DFT results

Crystal; Theory; Remark; Result
amorphous Sc0.46Al0.33La0.21O1.5; r²SCAN+rVV10; a learned potential made the glass; "isochoric specific heat capacity from harmonic phonons at 500 K 0.667 J/g·K; isochoric specific heat capacity from harmonic phonons at 600 K 0.691 J/g·K"
amorphous Si0.5La0.39P0.11O1.86; r²SCAN+rVV10; "a learned potential made the glass; this method failed its lab check; its conductivities tend to be low"; harmonic (Allen-Feldman) thermal conductivity at 600 K 0.681 W/(m K)
amorphous Fe72Co18P10; r2SCAN; "a learned potential made the glass; some cells are partly ordered; this method failed its lab check"; phononic thermal conductivity kph at room temperature 0.94 W/(m K)
Fe0.79B0.13P0.08 glass; r2SCAN; a learned potential made the glass; volumetric mass density 7.22 g/cm3